crystal & system & method & remark & result \\
\hline
the reaction Al(CH3)I2* → Al(CH3)I* + I* on Mo(110) & - & harmonic transition-state theory on r2SCAN+rVV10//rev-vdW-DF2 & the same calculation in rev-vdW-DF2 missed its lab check on barriers; the path may not begin at the reactant's pose & log10 of the reactive sticking coefficient at 300 °C 0.0 \\
bond-breaking step HCN* → CH* + nitrogen adatom on rhodium (111) with a preadsorbed CN density of 2.0 nm⁻² & surface cell area 1.01 nm² & harmonic transition-state theory on rev-vdW-DF2 & this method missed its lab check on clean surfaces' barriers; any barrier to entering the layer is left out & log10 of the reactive sticking coefficient at 300 °C, neglecting site blocking by the layer 0.0 \\
reaction Ru(acac)3* → Ru(CH3C(O)CHC(CH2)O)(acac)2* + H* on Ru(0001) precovered with 0.6 acac per nm² & 1.59 nm² cell, acac: acetylacetonate & harmonic transition-state theory on optB88-vdW//rev-vdW-DF2 & the same calculation in rev-vdW-DF2 missed its lab check on clean surfaces' barriers; any barrier to entering the layer is left out; may be too fast, as any rise to the separated fragments isn't counted & log10 of the reactive sticking coefficient at 300 °C, neglecting site blocking by the layer 0.0 \\
reaction Al(CH3CH(CH2)CH3)3* → Al(CH3CH(CH2)CH3)2* + CH3CH(CH2)CH3* on Al-terminated θ-CuAl2(001) precovered with 15.9 Al per nm² & surface cell area 1.83 nm² & harmonic transition-state theory on optB88-vdW//rev-vdW-DF2 & the same calculation in rev-vdW-DF2 missed its lab check on clean surfaces' barriers; the surface itself rearranges; no saddle was found on the path; may be too fast, as any rise to the separated fragments isn't counted & log10 of the reactive sticking coefficient at 300 °C 0.0 \\
splitting of chemisorbed HCl into chlorine and hydrogen adatoms on Ir(111) pre-covered by chlorine at 6.8 atoms/nm² & surface cell area 1.03 nm² & harmonic transition-state theory on RPBE//rev-vdW-DF2 & any barrier to entering the layer is left out & log10 of the reactive sticking coefficient at 300 °C, neglecting site blocking by the layer -6.0 \\
SiI$_4$* dissociation to SiI$_3$* + I* over Si-terminated TiSi(210) (lattice constants b < c < a) & - & harmonic transition-state theory on optB88-vdW//rev-vdW-DF2 & the same calculation in rev-vdW-DF2 missed its lab check on barriers; it probably has a faster way to split & log10 of the reactive sticking coefficient at 300 °C 0.0 \\
MoO$_2$Cl$_2$* → MoO$_2$Cl* + Cl* on O-precovered, Si-terminated tetragonal MoSi$_2$(112) (12.1 O/nm²) & surface cell area 1.24 nm² & harmonic transition-state theory on RPBE//rev-vdW-DF2 & the layer has a lower arrangement that the search missed; the saddle has no imaginary mode on a rigid slab; the surface itself rearranges; the layer rearranges into a higher form than its reference, and a lower one may exist; may include a further rebuilding of the surface; DFT didn't follow the whole path & log10 of the reactive sticking coefficient at 300 °C, neglecting site blocking by the layer -30.9 \\
reaction H2* → 2 H* on Al/Sc-terminated Al3Sc(111) precovered with 13.8 N per nm² & surface cell area 1.16 nm² & harmonic transition-state theory on r2SCAN+rVV10//rev-vdW-DF2 & the same calculation in rev-vdW-DF2 missed its lab check on clean surfaces' barriers; the surface itself rearranges; counts from the reactant's rearranged layer; the layer is metastable & log10 of the reactive sticking coefficient at 300 °C, neglecting site blocking by the layer -7.0 \\